When N on Si's site next to interstitial H in diamond cubic Si [Fd-3m] (charge 0, C3v symmetry, local vibrational mode: the 2nd highest of 3, 2-fold degenerate) is calculated with RPBE at r2SCAN's lattice, the harmonic wavenumber (64-site cell, one k-point) is 666 cm-1. When the band of the O-H stretch of OH bonded to Si (2 modes per cell) at the reacting site before the step O-H* + RuCp2 → O-Ru(C5H5)* + CpH on OH-terminated α-cristobalite SiO2(101) with 4.9 single Si-OH groups per nm² (1.6 nm² surface cell) is calculated with rev-vdW-DF2 (remark: such values missed their lab check in r2SCAN+rVV10), the harmonic wavenumber (intensity-weighted mean) is 3622 cm-1. We ran HSE06 at r2SCAN's lattice on Si on N's site next to Ti on Si's site in β-Si3N4 [P63/m] (charge +3, Cs symmetry, local vibrational mode: the highest of 4, mainly a stretch of N-Si) (remark: may lie within the host's longitudinal optical band) and found that its harmonic wavenumber is 1143 cm-1. We ran rev-vdW-DF2 on the band of the antisymmetric Hf-O stretch of O bonded to four Hf (mixed with the skeletal bend at Hf bonded to two Cl and three O; skeletal bend at Hf bonded to six O; one mode per cell) at the reacting site before the step (O)2HfCl2* + H2O → (O)2HfCl(OH)* + HCl (earlier: HfCl4 binds at O-H and loses Cl as HCl, then the grafted group loses Cl as HCl to another O-H) on hydroxylated m-HfO2(-111) surface (OH coverage: 2.3 nm⁻² terminal, 2.3 nm⁻² bridging) (1.3 nm² surface cell) (remark: such values missed their lab check in r2SCAN+rVV10; less sure, as it couples to atoms that were held) and found that its harmonic wavenumber is 544 cm-1.